GGA-PBEsol gives Cu₅Ni₄ [I4/mmm] an energy of formation of 0.0 eV/atom.
r2SCAN meta-GGA predicts that Sc₆AlGaO [P4₂/mmc] has a volume of 19 Å³/atom.
HSE06 hybrid DFT predicts that Ca2AgBiS4 [P2/m] has a theoretical band gap of 2.1 eV.
r2SCAN meta-GGA predicts that MgCdMo2O8 [P2] has a mean distance from the Cd site to its 6 nearest neighbours of 2.265 Å.
r2SCAN meta-GGA predicts that CoNiGe₂Si₂ [R3m] (+2% biaxial strain in the (0001) plane) has a strain normal to the (0001) plane of -1.484 %.
MACE-MPA-0 (machine-learned potential) gives Ti₂Fe₂Rh₂AlGa [P4̄m2] an energy of formation of -0.7 eV/atom.
r2SCAN meta-GGA gives TaVCo6 [Pmm2] (remark: doubtful) a bulk modulus of 202 GPa.
GGA-PBEsol predicts that Zr₄Fe₂Pt₂SbAs₃ [C2] has a hole mass (harmonic mean over directions) of 1.124 m_e.
GGA-PBEsol gives SnSb₂O₆ [P3̄1m] an elastic Debye temperature of 373.6 K.
PET-OMat-S (machine-learned potential) gives Sc₄In₃Te [Cmmm] (remark: without LO-TO splitting) a top optical phonon of 216 cm-1.
r2SCAN meta-GGA predicts that Mg₄La₄CdHg₃In₄ [P4̄3m] has a bulk modulus of 52 GPa.
WC predicts that Ta3CrW2C3 [P3m1] has a density of states within about 0.2 eV of the Fermi level of 0.399 states/eV per atom.